compound & symmetry & case & functional & remark & result \\
\hline
SiO2 on Si(001) (model 3) & - & Si dangling bond (backed by three Si, a centre of the Pb family) with added O near the interface, 0.9 Å into the Si from interface 1 & TASK & one site in one model; a lower structure may be missing; the passivant also bonds to other atoms; includes a wider rearrangement of the stack; its rebonding leaves an atom further out short of a bond; the same calculation in HSE06 missed its lab check & (0/-1) charge transition level above the Si VBM 0.99 eV \\
hydroxylated monoclinic HfO2(-111), with 2.3 terminal OH and 2.3 bridging OH per nm² & - & O atom (bonded to H and C, and to Hf of the surface; donating an H bond to O) of intact adsorbed tBuOH, coverage 0.76 per nm² & r²SCAN on r²SCAN+rVV10 geometries & - & initial-state Bader charge of O (no core hole) -1.26 e; O Bader charge (core-hole state, incl. hole charge) -0.77 e; increase in the adsorbate's Bader electron population with the core hole (an overestimate of the charge transfer) 0.17 \\
cubic diamond (C) & - & nearest-neighbor C$_{\mathrm{i}}$–C$_{\mathrm{i}}$ pair, charge 0, C1 symmetry, local vibrational mode: the 5th highest of 5 found about its light atoms, mostly of atoms other than the defect's C and C & r²SCAN & the defect has a further local mode, which wasn't calculated & harm. freq. 1536 cm-1; wavenumber ν̃ in the harmonic approximation with both defect C atoms labelled with C-13 instead of C-12 1530 cm-1 \\
bare Si0.5Ge0.5(100), with buckled dimers (p(2×2)) & - & etch step (*Ge)(*GeCl)(*Si)SiCl → the surface without it + SiCl2(g) (SiCl2 leaving, with its neighbour's Cl; once the site has reacted with 1 Cl2), 1.22 nm² cell & r²SCAN+rVV10 & this method missed its lab check on desorption; for the first to leave a perfect terrace; one random arrangement of the alloy & reaction energy for infinitely separated products 4.42 eV \\
H/Ge(111) (1 ML, on-top sites) & - & ordered monolayer of the alkene C8H8 (Ge-H* + R-CH=CH2 → Ge-CH2CH2R*, R = phenyl), areal density 4.81 nm⁻², 2-molecule supercell & BEEF-vdW on rev-vdW-DF2 geometries & not checked against measurements & energy change per molecule on reaction of the gas with the uncoated surface (negative if energy is released) -1.00 eV \\
(101)-oriented alpha-cristobalite SiO$_{2}$ with 4.9 Q3 Si-OH surface sites per nm² & - & band of the symmetric O-C stretch of CH bonded to two O (one mode per cell) at the reacting site after the step O-Ru(C5H5)* + HCOOH → O-Ru(O2CH)* + CpH (earlier: RuCp2 binds at O-H and loses Cp as CpH), 1.6 nm² per periodic cell & rev-vdW-DF2 & not checked against measurements; the product may have lower forms & absolute IR intensity A per cell (E-field perpendicular to the surface) 9.4 km/mol \\
Re(0001) at a terrace loading of 8.6 F/nm² & - & etch step *ReF4 + *F → ReF5(g) (the Re is an adatom, and takes F from the terrace), 1.05 nm² slab cell & RPBE//r²SCAN+rVV10 & not checked against measurements; the reference surface relaxed to a lower form; the surface rearranged as it relaxed & energy of reaction to the adsorbed products, desorption energy not included 0.09 eV \\
fluorinated α-Al2O3(0001), with 15.3 F per nm² & - & ligand transfer F* + SiCl4 → Cl* + SiFCl3, which hands Cl to a top Al atom (originally bonded to 3 O and 3 F; already with 2 Cl in place of as many F), 1.37 nm² cell & rev-vdW-DF2//r²SCAN+rVV10 & not checked against measurements & energy of adsorption before the reaction step (negative if bound) -0.31 eV \\
the reaction SiHCl3* → SiHCl2* + Cl* on Si-terminated NbSi2(10-12) precovered with 13.7 Si per nm² & - & 1.53 nm² cell & RPBE//rev-vdW-DF2 & the surface itself rearranges; the layer has a lower arrangement that the search missed & reverse barrier referenced to the products adsorbed separately 2.26 eV \\
WO3 & P21/c & interstitial Mn & r²SCAN & a lower state may be missing; this charge state isn't settled & Mn site-projected magnetic moment inside the PAW augmentation sphere, defect charge +7 1.80 Bohr magnetons \\
tungsten interstitial in amorphous Si$_{4}$O$_{5}$N$_{2}$ & - & Fermi level at the middle of the band gap & DD-PBE0 on r²SCAN geometries & not checked against measurements; a learned potential made the glass; no lower charge was tried & stable charge state q 0.00 e \\
Ta2N & P-31m & dissolved Fe, rich limits set by the pure elements or spontaneous vacancies, ignoring other compounds & PBEsol on r²SCAN geometries & not checked against measurements & Q$_{int}$ (equilibrium, Ta-rich, from the most stable site) 3.67 eV; Q$_{int}$ (equilibrium, N-rich, from the most stable site) 5.25 eV \\
rutile (TiO$_{2}$) & - & Pd$_{\mathrm{Ti}}$ center, charge +1, spin 1/2, about C1 symmetry, nucleus: Ti with 6 O at 1.80 to 2.16 Å, 2.16 Å from the atom with the most spin & PBEsol on HSE06 geometries & not checked against measurements; a lower, rearranged state exists; the sign means little, as η is near 1 & nuclear quadrupole coupling constant C$_{Q}$ of ⁴⁷Ti -23.3 MHz \\
the transition state in the aqueous cleavage of the Hf-O bond of Hf(OH)3-OSi(OH)3 (a cluster model of a silicate of Hf) by acid hydrolysis with H3O⁺ & - & 3 further explicit waters, etchant at 1 mol/L, hydrolysis; at this point: Hf-O breaks & ωB97M-V/SMD//B3LYP-D4 & - & Wiberg bond order (WBO) of the hafnium–oxygen bond to the leaving group 0.14 \\
formation of Hacac* and Mo(acac)* from Mo(acac)2* and H* on Mo(111) & - & Hacac: acetylacetone (enol), acac: acetylacetonate & harmonic transition-state theory on rev-vdW-DF2 & this method missed its lab check on barriers; a much lower path may exist; only an estimate, as no saddle converged & log10(k$_{f}$/s⁻¹) at 200 °C, per site at unit coverages -32.0; log10(k$_{f}$/s⁻¹) at 300 °C, per site at unit coverages -24.2; log10(k$_{f}$/s⁻¹) at 400 °C, per site at unit coverages -18.7; 300 °C reverse rate constant per site at unit coverages, log10(k/s⁻¹) -15.3 \\
tungsten (110) (clean starting surface, added chlorine coverage 4.7 nm⁻²) & - & recoil ejection of W from the surface, outward normal recoil of W (10 W-W, 2 W-Cl surface bonds, depth 1.83 Å below the top atom), cell area 0.85 nm², 0 K & r²SCAN & - & mean length of the W-W bonds anchoring it to the surface, before the kick 2.93 Å; mean W-Cl bond length between it and the substrate before the kick 2.62 Å; Bader charge on the kicked W atom before the kick 0.23 e; mean Bader charge ⟨q_Cl⟩ of its bonding partners before the recoil -0.59 e; mean Bader charge ⟨q_W⟩ of its bonding partners before the recoil 0.11 e \\